r²SCAN+U+rVV10 predicts that Ca2Ni3O8 (C2/m) (remark: or more) has a highest hole effective mass in any crystal direction of 50 mₑ.
HSE06+D3 predicts that TlInS2-III (P63/mmc) has a net spin moment of 0.00 μB per atom.
DFT (r2SCAN) predicts that Cs2SrBr4 (I4/mmm) has a formation energy from the elements of -2.20 eV/atom.
DFT (r2SCAN) predicts that double perovskite La2MgSnO6 has an elongation ratio of the Wulff shape of 1.044, an equilibrium morphology flatness of 1.02, a largest {hkl} Wulff area fraction of 31 %, a ⟨γ⟩_Wulff of 1.33 J/m^2, an energy of formation of a 5 nm nanocrystal of -2.938 eV/atom and a Wulff shape sphericity Ψ of 0.93.
DFT (r2SCAN) predicts that Sc2NiAl8 (P4/mmm) has a shear modulus of 78 GPa and a Young modulus of 186 GPa.
DFT (r2SCAN) predicts that GdCdPb2 (P4/mmm) has a V/N of 26.8 Å^3/atom.
r²SCAN+rVV10 gives the (110) face of RuTe7Se32 (P1) a γ_surf of 0.19 J/m^2.
DFT (r2SCAN) gives Ca3AlN3 (P21/c) a shear modulus of 53 GPa and a Young modulus of 136 GPa.
DFT (r2SCAN) predicts that ZnIn2GeN4 (Pmn21) has a theoretical density of 6.55 g/cm³ and a cohesive energy per atom of 3.84 eV/atom.
DFT-PBEsol gives YAl (Cmcm) a ⟨γ⟩_Wulff of 1.15 J/m^2, a largest {hkl} Wulff area fraction of 38 %, an equilibrium morphology flatness of 1.088, an elongation ratio of the Wulff shape of 1.09, a Wulff shape sphericity Ψ of 0.93 and an energy of formation of a 5 nm nanocrystal of -0.193 eV/atom.
r²SCAN, quasi-harmonic to first order gives C14 FeBe2 a mean linear thermal expansion coefficient at 300 K from r2SCAN of 10.1 10⁻⁶/K, an average linear thermal expansion coefficient from 300 to 1000 K calculated with r2SCAN of 12.9 10⁻⁶/K, a r2SCAN Grüneisen parameter γ at 300 K of 1.35 and a r2SCAN thermal pressure coefficient at 300 K of 4.49 MPa/K.
hybrid DFT (HSE06) predicts that FeGa2F9 (P-3m1) has a calculated minimum vertical gap between the valence and conduction bands of 5.38 eV and a bandgap calculated with spin–orbit coupling (SOC) of 5.36 eV.
revTPSS gives LaPd2Ge3 (I4/mmm) a net spin moment of 0.00 μB per atom.
DFT (r2SCAN) predicts that a dilute solid solution of carbon in Ta2GaN (P63/mmc) has a heat of solution of carbon on the nitrogen sublattice of -1.41 eV, a N-site substitutional solution enthalpy of C at solute saturation of -0.21 eV and a change in supercell volume on replacing one nitrogen atom with carbon of 1.4 Å^3.
DFT (r2SCAN) gives Mn2Pd5In (P4/mmm) a bulk modulus of 150 GPa.
DFT-PBEsol gives ordered Zr0.5Ti0.5C (R-3m) a bulk modulus of 248 GPa.